Compound, Space group, System, Theory, Remark, Result
FeCoPtNi, Pmmm, -, LDA, -, electronic density of states near the Fermi level (within about 0.4 eV) 0.916 states/eV per atom; near-EF spin polarization -35.76 %; largest atomic spin magnetic moment 2.855 μ_B
W₃MoSi₈, Cmmm, "Ga substitutional on Si (GaSi) (next to 1 Mo, 5 Si and 4 W), substituted fraction x = 1/24", PBE, -, electronic density of states near the Fermi level (within about 0.4 eV) 0.161 states/eV per atom
CoPdNi, P3m1, "neutral Ni vacancy (VNi), periodic cell with 27 atoms", PBEsol, -, electronic density of states near the Fermi level (within about 0.4 eV) 1.208 states/eV per atom; near-EF spin polarization -66.51 %; net spin magnetisation per cell 24.67 μ_B; largest atomic spin magnetic moment 1.936 μ_B
Sr2PdPt3, R-3m, -, AM05, -, electronic density of states near the Fermi level (within about 0.4 eV) 0.553 states/eV per atom
Ti3Ta3Al2C4, P3m1, "Hf substituting for Ti (site 2 of 3), 11.1% Hf", rVV10, -, electronic density of states near the Fermi level (within about 0.4 eV) 0.317 states/eV per atom
rock-salt InN, Fm-3m, -, PBE+D3(BJ), doubtful, electronic density of states near the Fermi level (within about 0.4 eV) 0.044 states/eV per atom
ZnPb, P4/mmm, -, r2SCAN, "doubtful: the k-mesh, or the interpolation on it, may be too coarse", electronic density of states near the Fermi level (within about 0.4 eV) 0.416 states/eV per atom
TaSiC₂, P3m1, "As substitutional on C (AsC) (next to 4 Ta), substituted fraction x = 1/16", rev-vdW-DF2, -, electronic density of states near the Fermi level (within about 0.4 eV) 0.271 states/eV per atom
Si₂GeSn, P3m1, "neutral Si-on-Sn antisite defect (SiSn), periodic cell with 36 atoms", optB88-vdW, -, electronic density of states near the Fermi level (within about 0.4 eV) 0.072 states/eV per atom
SnPtSe₄, P-3m1, "Cl substitutional on Se (ClSe) (next to 3 Sn), substituted fraction x = 1/16", PBE+D3(BJ), -, electronic density of states near the Fermi level (within about 0.4 eV) 0.274 states/eV per atom
Ti₃Hf₂C₂N₃, R3m, -, PW91, -, electronic density of states near the Fermi level (within about 0.4 eV) 0.308 states/eV per atom
SrHg, Pm-3m, -, PBE, -, electronic density of states near the Fermi level (within about 0.4 eV) 0.704 states/eV per atom
SrGa₂H₂, P-3m1, "neutral Sr vacancy (VSr), periodic cell with 30 atoms", r²SCAN+D4, -, electronic density of states near the Fermi level (within about 0.4 eV) 0.140 states/eV per atom
MnCoPd₃Pt₃, P-4m2, "Cu substitutional on Pd (CuPd) (next to 4 Co, 4 Pd and 4 Pt), 16.7% Cu doping", PBEsol, -, electronic density of states near the Fermi level (within about 0.4 eV) 1.091 states/eV per atom; near-EF spin polarization -29.35 %; net spin magnetisation per cell 14.6 μ_B; largest atomic spin magnetic moment 3.715 μ_B
Nb₃Te₄, P6₃/m, "neutral Te vacancy (VTe) (6-fold site), periodic cell with 28 atoms", SCAN, -, electronic density of states near the Fermi level (within about 0.4 eV) 0.401 states/eV per atom
PtCuNi, F-43m, -, PBEsol, doubtful, electronic density of states near the Fermi level (within about 0.4 eV) 1.301 states/eV per atom; near-EF spin polarization -51.45 %
TaNb₅As₃P₃, Cm, "Si substitutional on As (SiAs) (next to 4 Nb and 2 Ta), 16.7% Si doping", rev-vdW-DF2, -, electronic density of states near the Fermi level (within about 0.4 eV) 0.312 states/eV per atom
LiNiP₂O₇, C2, "neutral P vacancy (VP), periodic cell with 33 atoms", r²SCAN+rVV10, -, electronic density of states near the Fermi level (within about 0.4 eV) 0.210 states/eV per atom; near-EF spin polarization -21.86 %; net spin magnetisation per cell 3.908 μ_B; largest atomic spin magnetic moment 1.604 μ_B
rhombohedral Sb, R-3m, "neutral H interstitial, 32-atom cell", vdW-DF, -, electronic density of states near the Fermi level (within about 0.4 eV) 0.251 states/eV per atom
TiSiTaC₃, Imm2, -, PBE, -, electronic density of states near the Fermi level (within about 0.4 eV) 0.364 states/eV per atom
β-titanium trichloride, -, "Zr substitutional on Ti (ZrTi), 25% Zr doping", rev-vdW-DF2, -, electronic density of states near the Fermi level (within about 0.4 eV) 0.461 states/eV per atom
orthorhombic nickel germanide (010), Pnma, thickness t = 5.1 Å, PBEsol, -, electronic density of states near the Fermi level (within about 0.4 eV) 0.529 states/eV per atom
Si4C3Ge, Amm2, "neutral Ge-on-Si antisite (next to 2 C), 32-atom cell", PBEsol, -, electronic density of states near the Fermi level (within about 0.4 eV) 0.105 states/eV per atom
Co₂Pd, Immm, "neutral Co-on-Pd antisite defect (CoPd), periodic cell with 27 atoms", PBEsol, -, electronic density of states near the Fermi level (within about 0.4 eV) 1.089 states/eV per atom; near-EF spin polarization -69.12 %; net spin magnetisation per cell 35.88 μ_B; largest atomic spin magnetic moment 1.779 μ_B